Computed values

Task: estimate the DFT-r2SCAN result for WSi (space group P213, #198).
Answer: E_form of the lowest-energy stoichiometric antisite pair 2.43 eV

Q: What does DFT-r2SCAN give for Cu3AlSe4 (space group I-42m, #121) (elements: metals)?
A: The E_form of the lowest-energy stoichiometric antisite pair is 0.05 eV.

Task: estimate the r2SCAN+rVV10 result for SrAg (space group P63/mmc, #194) (remark: another defect is cheaper).
Answer: E_form of the lowest-energy stoichiometric antisite pair 2.08 eV

Task: estimate the DFT-r2SCAN result for Ba2CdAs2 (space group Cmc21, #36).
Answer: E_form of the lowest-energy stoichiometric antisite pair 2.45 eV

Task: estimate the DFT-r2SCAN result for CuZn2InS4 (space group I-4, #82) (elements: metals).
Answer: E_form of the lowest-energy stoichiometric antisite pair 0.27 eV

Task: estimate the DFT-r2SCAN result for half-Heusler ZrIrAs.
Answer: E_form of the lowest-energy stoichiometric antisite pair 4.11 eV

Q: What does DFT-r2SCAN give for BaAg6Ga2 (space group P4/mmm, #123)?
A: The E_form of the lowest-energy stoichiometric antisite pair is 0.24 eV.

Q: What does DFT-r2SCAN give for Heusler Co2MnGa (space group Fm-3m, #225)?
A: The E_form of the lowest-energy stoichiometric antisite pair is -0.15 eV.

Task: estimate the DFT-r2SCAN result for YNbN2 (space group Pnma, #62) (elements: metals).
Answer: E_form of the lowest-energy stoichiometric antisite pair 2.63 eV

Task: estimate the DFT-r2SCAN result for KLuZnSe3 (space group Cmcm, #63).
Answer: E_form of the lowest-energy stoichiometric antisite pair 2.00 eV

Task: estimate the DFT-r2SCAN result for LaCo2B2 (space group I4/mmm, #139) (elements: metals).
Answer: E_form of the lowest-energy stoichiometric antisite pair 3.33 eV

Q: What does DFT-r2SCAN give for Ho2Ir2Si (space group Immm, #71) (elements: metals)?
A: The E_form of the lowest-energy stoichiometric antisite pair is 1.15 eV.